Calculated properties

Calculations on KTaP$_2$ (I-42d) with r²SCAN yield a crystallographic density D$_x$ of 3.790 g/cm3, an average distance from each atom to its closest neighbor of 2.599 angstrom, an a-axis lattice constant of 6.949 angstrom, a cell parameter along the c axis of 10.23 angstrom and an average P-site bond length (2 nearest neighbors) of 2.361 angstrom. With PET-OMAD-S (machine-learned potential), we obtain for Cu2SiSeS3 (P1) a polycrystalline shear modulus in the Voigt-Reuss-Hill approximation of 15.28 GPa, a polycrystalline Young's modulus (Hill) of 41.24 GPa, a ν$_H$ of 0.350, a longitudinal wave speed c$_L$ in a polycrystal of 3.967 km s⁻¹, a transverse wave speed c$_T$ in a polycrystalline solid of 1.906 km s⁻¹ and a Debye temperature from elastic wave velocities of 240.6 K. Calculations on NbRh3In2 (P4/mmm) with r²SCAN (remark: without LO-TO splitting) yield a maximum zone-center phonon frequency (no LO-TO splitting) of 223 1/cm. Calculations on Sn2PtS3Te3 (P3m1) with rVV10 yield a bulk modulus K of 36 GPa. With r2SCAN+D3(BJ)-ATM, we obtain for SrPtSO$_6$ (P312) a calculated minimum direct energy gap of 2.716 eV. With r2SCAN+SOC, we obtain for Mg$_2$La$_2$Li$_2$Si$_3$Ge (C2) a volume of 21 Å^3/atom. With r²SCAN, we obtain for Cs4Cu3Ag (Pmm2) (+1% biaxial strain in the (001) plane) an a-axis lattice constant of 4.779 angstrom, a lattice parameter b of 5.481 angstrom, a cell parameter along the c axis of 12.27 angstrom, a crystallographic density D$_x$ of 4.289 g/cm3, an average distance from each atom to its closest neighbor of 2.990 angstrom and a shortest Cs nearest-neighbour distance of 3.415 angstrom. With GGA-PBEsol, we obtain for Zn$_3$SSe$_2$ (I-4m2) a volume of 21 Å^3/atom. Calculations on RbKO (P4$_2$/mmc) with rSCAN yield a calculated minimum direct energy gap of 1.857 eV. With GGA-PBEsol, we obtain for Al4Sn (I4/m) a calculated bandgap energy of 0.0 eV. With AFQMC, we obtain for indium monoselenide (R-3m) a cohesive energy of 3.252 eV per atom. Calculations on HfNb$_3$V$_2$N$_6$ (P3m1) with HSE yield a DOS within ~0.4 eV of E$_F$ of 0.198 states/eV per atom. Calculations on Y$_2$TeSe (R3m) (+1.5% uniaxial deformation along [11-20]) with r²SCAN (remark: doubtful) yield a Fermi-surface average of v$_F$ of 2.803 10⁵ m/s. Calculations on CsKS (F-43m) with GGA-PBEsol (remark: without LO-TO splitting) yield a maximum zone-center phonon frequency (no LO-TO splitting) of 146 1/cm. With r2SCAN-L, we obtain for V$_7$Cr (I4/mmm) (ε$_{biax}$ = +3% in the (001) plane) a DOS within ~0.2 eV of E$_F$ of 1.684 states/eV per atom, an E$_{strained}$ − E$_{unstrained}$ of 18.52 meV/atom and a mean biaxial stress (tension positive) of 6.873 GPa. Calculations on BaRu2Cd (R-3m) with PET-OMat-S (machine-learned potential) yield a polycrystalline shear modulus in the Voigt-Reuss-Hill approximation of 14.50 GPa, a polycrystalline Young's modulus (Hill) of 40.44 GPa, a second-order elastic constant C$_{11}$ of 132.6 GPa, a second-order elastic constant C$_{12}$ of 118.0 GPa, a second-order elastic constant C$_{13}$ of 9.42 GPa and a second-order elastic constant C$_{33}$ of 91.52 GPa.